Calculated properties

formula & symmetry & system & theory & computed VBM–CBM gap [eV] & lab value \\
\hline
BiCs$_2$F$_6$ & Fm$\bar{3}$m & (111) face, film 5.4 angstroms in thickness & HSEsol & 0.00 & - \\
Ga$_3$SeS$_2$ & Cm & - & HISS & 2.58 & - \\
Pd$_2$BaSb$_2$ & - & (100)-oriented slab, about 7 Å thick, with platinum in place of the outermost palladium & HSEsol & 0.00 & - \\
ZnO & Pbca & (010) surface, 9.6 Å film & optB88-vdW & 1.50 & bulk ZnO (P63mc): band gap = 3.2 eV (bulk) \\
Sc8Hf2Zr & P-1 & (110) surface, 8.6 Å film & HSE06 & 0.00 & - \\
Ga2AlP2Sb & Cm & (010) surface, 8.0 Å film & HSE06 & 1.73 & - \\
W$_8$Ta$_2$Ti & C2/m & - & r2SCAN & 0.00 & - \\
Ag$_3$Pt$_5$ & Amm2 & - & rMS-RPBEl & 0.00 & - \\
In$_2$SeS & P6$_3$mc & two-dimensional crystal, 4 monolayers & PBEsol+D3(BJ) & 0.82 & - \\
YScIn2N4 & I-4m2 & - & N12-SX & 2.04 & - \\
Zn$_2$Hg$_2$MgTe$_5$ & I$\bar{4}$m2 & (100) face, film 6.7 angstroms in thickness & HSEsol & 1.65 & - \\
Sn$_4$AuPd$_2$ & R$\bar{3}$m & (10$\bar{1}$1) face, film 3.7 angstroms in thickness & PBEsol & 0.00 & - \\
InLuI$_6$ & C2 & - & HSE06+D3 & 2.61 & - \\
La2PdGa10 & I4/mmm & - & vdW-DF3-opt1 & 0.00 & - \\
SrNiGa3 & I4mm & - & HSE06 & 0.00 & - \\
Bi$_4$S$_5$Se & C2/m & (010) face, film 4.0 angstroms in thickness & HSE06 & 2.10 & - \\
AlGaSe3 & Cc & - & PBEsol & 1.86 & - \\
RhHfSi & - & (100)-oriented slab, about 13 Å thick, with zirconium in place of the outermost hafnium & HSE06 & 0.00 & - \\
InPtSr & P2$_1$3 & (001) face, film 14.0 angstroms in thickness & r2SCAN+SOC & 0.00 & - \\
SrPdCuAsSb & P4/nmm & - & r2SCAN & 0.00 & - \\
triclinic B2TeSeS2 & #2 & - & DD-r2SCANH & 3.01 & - \\
ZnSe & Fm-3m & - & WC+SOC & 0.00 & ZnSe (phase not stated): band gap = 2.7 eV (300 K, direct; zincblende and wurtzite not distinguished) \\
ScYCS & R3m & (11$\bar{2}$0) face, film 5.3 angstroms in thickness & EV93 & 0.33 & - \\
Ag$_2$Mg$_4$Ca & P4$_2$/mnm & - & HSE06 & 0.00 & - \\
Mo$_6$WNb$_3$ & P2$_1$/m & (010) face, film 9.0 angstroms in thickness & HSE03 & 0.00 & - \\
PbClBr & Pnma & (110) face, film 7.8 angstroms in thickness & HSE06 & 4.26 & - \\
La5NiTe2 & Pbam & (010) surface, 12.5 Å film & r2SCAN & 0.00 & - \\
Pb$_2$HgMgP$_4$ & I$\bar{4}$ & - & r2SCAN0 & 1.12 & - \\
RhIn2 & P-62m & - & PBEsol & 0.00 & - \\
CaAg2SnGe & Cmcm & - & MS-PBEl & 0.00 & - \\
PtPdGe & I$\bar{4}$m2 & (100) face, film 4.0 angstroms in thickness & HSE06 & 0.00 & - \\
Sc4Pt2Ag & R-3m & (0001) surface, 7.4 Å film & r2SCAN & 0.00 & - \\